Simulation summary

MACE-MPA-0 (machine-learned potential) gives a neutral germanium-on-iodine antisite (Ge_{I}) (site 2 of 2) in TlGeI₃ in Cmcm (relative to the pure elements, supercell of 30 atoms) a defect formation energy of 2.60 eV. DFT-PBE gives neutral hydrogen in an interstitial position (Hᵢ) in NiCo₂Si₆ in P3̄m1 (36-atom simulation cell) a largest shift of a host atom of 0.138 Å. DFT (LDA) predicts that MnP-type SnPd has a calculated band gap of 0.00 eV. As measured, it has a band gap of 0 eV (B31, a metal, no gap). DFT-PBEsol predicts that the (001) surface of NbV2Si6 in C222 (6.4 Å film) has a surface energy of 2.46 J/m2. r2SCAN+rVV10 gives zircon-type lutetium orthovanadate(110) (film thickness 7.5 Å) an electron affinity of 4.86 eV. DFT-PBEsol gives oxygen replacing nitrogen (O_{N}) in Ba₃NaN in P6₃/mmc (substituted fraction x = 1/6) a substitution energy of -3.18 eV. DFT-PBE predicts that a neutral arsenic-on-phosphorus antisite (As_{P}) in Al₂PAs in Pmn2₁ (relative to the pure elements, supercell of 32 atoms) (remark: doubtful: it includes the strain energy of another functional's geometry) has a defect formation energy of 0.44 eV. HSE06@PBE predicts that silicon(001) in C2/m (hydrogen-terminated film, 17.3 Å thick) has an ionization energy of 5.15 eV. DFT-PBEsol gives Si₂CGe(100) in Pmn2₁ (film thickness 3.4 Å) an electron affinity of 4.06 eV. PBEsol+D3 predicts that bismuth(III) selenide(100) in Pnma (film thickness 17.5 Å) has an electron affinity of 4.36 eV. DFT-PBEsol gives lead replacing antimony (Pb_{Sb}) in dicopper antimonide in P4/nmm (substituted fraction x = 1/8) a lattice constant a of 3.964 Å, a lattice constant c of 6.080 Å, a mean distance from the doped site to its 9 nearest neighbours of 2.809 Å and a change in volume per atom of 0.779 %. DFT-r2SCAN gives Si7C in R3 a lattice constant a of 8.828 Å and a lattice constant c of 5.642 Å. vdW-DF-C09 gives germanium replacing aluminum (Ge_{Al}) in layered α-lithium aluminum oxide (biaxially strained by +1% in the (0001) plane ({111} in cubic notation), substituted fraction 1/13) (remark: doubtful: it includes the strain energy of another functional's geometry) a substitution energy of 6.21 eV. DFT-r2SCAN predicts that Fe₃Re(0001) in P6₃/mmc (film thickness 4.0 Å) (remark: doubtful) has a density of states within about 0.2 eV of the Fermi level of 1.350 states/eV per atom, a spin polarisation near the Fermi level of -55.64 % and a largest spin moment on one atom of 2.007 μB. MACE-MPA-0 (machine-learned potential) gives Al₂CuCo in P4/mmm (remark: without LO-TO splitting) a top optical phonon of 346 cm-1. WC predicts that NbTaAl₂Sr₄O₁₂ in I4/mmm (remark: doubtful: it includes the strain energy of another functional's geometry) has an energy of mixing from Sr2AlNbO6 and Sr2AlTaO6 in the P4/mmm structure of 0.129 meV/atom.